DFT results

With hybrid DFT (HSE06), we obtain for ScNaCs₂Cl₆ (space group P4/mmm) (P4/mmm-type order, 33% pairs of dissimilar atoms) an energy difference ΔE with respect to the Fm3̄m ordered configuration of 94.43 meV/atom.

With mBEEF, we obtain for Ni₆SiGe (space group P4/mmm) (P4/mmm-type order, 67% pairs of dissimilar atoms) (remark: doubtful: it includes the strain energy of another functional's geometry) an energy difference ΔE with respect to the Fm3̄m ordered configuration of -4.918 meV/atom.

Calculations on VRu2Ga (space group P4/mmm) with TPSS (remark: doubtful: it includes the strain energy of another functional's geometry) yield an energy difference ΔE with respect to the Fm3̄m ordered configuration of 49.95 meV/atom.

With DFT (r2SCAN), we obtain for Cs2PbHgCl6 (space group P4/mmm) (P4/mmm order with 33% unlike pairs) an energy difference ΔE with respect to the Fm3̄m ordered configuration of 7.493 meV/atom.